Simulation summary

When CuMgSi2Sr (I-4m2) is calculated with DFT-LDA, the density of states within about 0.2 eV of the Fermi level is 0.234 states/eV per atom. When Ir2VZn (P4/mmm) (biaxially strained by -1% in the (001) plane) is calculated with HSE06 hybrid DFT, the density of states within about 0.2 eV of the Fermi level is 0.504 states/eV per atom, the mean Fermi velocity is 6.271 10⁵ m/s, the energy relative to the unstrained cell is 2.840 meV/atom and the mean in-plane stress, positive in tension is -2.959 GPa. We ran DFT (PBEsol) on AgAuY2 (Amm2) and found that its density of states within about 0.2 eV of the Fermi level is 0.794 states/eV per atom and its mean Fermi velocity is 3.446 10⁵ m/s. We ran HSE06 hybrid DFT on Cu4HfLi (F-43m) and found that its density of states within about 0.2 eV of the Fermi level is 0.435 states/eV per atom, its shear modulus (Hill average) is 50.64 GPa, its Young's modulus (Hill average) is 131.6 GPa, its elastic constant C11 is 159.2 GPa, its elastic constant C12 is 83.89 GPa and its elastic constant C44 is 61.75 GPa. When hexagonal Ni3Sn is calculated with r2SCAN+rVV10, the density of states within about 0.2 eV of the Fermi level is 0.558 states/eV per atom. When CaLaCoNi (Amm2) is calculated with HSE06 hybrid DFT, the density of states within about 0.2 eV of the Fermi level is 0.461 states/eV per atom and the mean Fermi velocity is 3.594 10⁵ m/s. We ran DFT-LDA on C4Hf3Nb (Pm-3m) (at the lattice parameters of Hf3ZrC4) and found that its density of states within about 0.2 eV of the Fermi level is 0.206 states/eV per atom. When Co3Ni (Pm-3m) (at 6 GPa) is calculated with r2SCAN meta-GGA, the density of states within about 0.2 eV of the Fermi level is 0.758 states/eV per atom, the spin polarisation near the Fermi level is -68.22 % and the largest spin moment on one atom is 1.947 μB. When Ge2NbRh3 (P4/mmm) is calculated with WC, the density of states within about 0.2 eV of the Fermi level is 0.855 states/eV per atom. We ran DFT (PBEsol) on CF3Hf4 (Pm-3m) (at the lattice parameters of Hf4CN3) and found that its density of states within about 0.2 eV of the Fermi level is 0.429 states/eV per atom. When Cu2Sb-type AlGeMn (P4/nmm) (uniaxial ε_[001] = +2%, ε_⊥ = 0) is calculated with vdW-DF-cx, the density of states within about 0.2 eV of the Fermi level is 0.422 states/eV per atom, the spin polarisation near the Fermi level is 11.60 % and the largest spin moment on one atom is 2.254 μB. Experiment gives unstrained AlGeMn (Cu2Sb type, P4/nmm) an ordered moment of 1.7 μB (for Mn, M(I) site). We ran r2SCAN meta-GGA on AlNb4 (C2/m) and found that its density of states within about 0.2 eV of the Fermi level is 1.004 states/eV per atom. When In4Pt3 (Cmmm) is calculated with HSE06 hybrid DFT, the density of states within about 0.2 eV of the Fermi level is 0.199 states/eV per atom. We ran DFT-LDA on AgMg4Rh (P4/mmm) (P = 3 GPa) and found that its density of states within about 0.2 eV of the Fermi level is 0.281 states/eV per atom. We ran HSE03 on HfTiMnCo (P4mm) and found that its density of states within about 0.2 eV of the Fermi level is 0.303 states/eV per atom and its mean Fermi velocity is 3.462 10⁵ m/s. When MgNiZn (Imma) (at the lattice parameters of MgIrZn) is calculated with HSE06 hybrid DFT, the density of states within about 0.2 eV of the Fermi level is 0.311 states/eV per atom. We ran HSE06 hybrid DFT on RhPtAl2 (P4/mmm) and found that its density of states within about 0.2 eV of the Fermi level is 0.195 states/eV per atom, its mean Fermi velocity is 10.74 10⁵ m/s, its shear modulus (Hill average) is 101.2 GPa, its Young's modulus (Hill average) is 261.9 GPa, its Poisson's ratio (Hill average) is 0.294 and its longitudinal speed of sound in a polycrystal is 5.707 km/s. We ran r2SCAN+rVV10 on Al2Ru3Si (Cmmm) and found that its density of states within about 0.2 eV of the Fermi level is 0.555 states/eV per atom. We ran optB86b-vdW on BiSbSc2 (P6_3/mmc) and found that its density of states within about 0.2 eV of the Fermi level is 0.235 states/eV per atom. We ran HSE06 hybrid DFT on TaNb4Mo (Cmmm) (+1% uniaxial strain along [100]) and found that its density of states within about 0.2 eV of the Fermi level is 0.936 states/eV per atom, its energy relative to the unstrained cell is 1.199 meV/atom and its uniaxial stress, positive in tension is 2.230 GPa. When LaYIrPd (F-43m) is calculated with DFT (PBEsol), the density of states within about 0.2 eV of the Fermi level is 0.591 states/eV per atom, the mean Fermi velocity is 5.505 10⁵ m/s, the shear modulus (Hill average) is 29.12 GPa, the Young's modulus (Hill average) is 80.09 GPa, the elastic constant C11 is 149.6 GPa and the elastic constant C12 is 85.39 GPa. When Mo2NbRu (Ama2) is calculated with MS-PBEl, the density of states within about 0.2 eV of the Fermi level is 0.944 states/eV per atom. When Pd4PtAg4 (I4/mmm) is calculated with TM, the density of states within about 0.2 eV of the Fermi level is 0.503 states/eV per atom. We ran HISS on CoCu8 (I4/mmm) and found that its density of states within about 0.2 eV of the Fermi level is 0.226 states/eV per atom, its spin polarisation near the Fermi level is -3.53 % and its largest spin moment on one atom is 1.974 μB.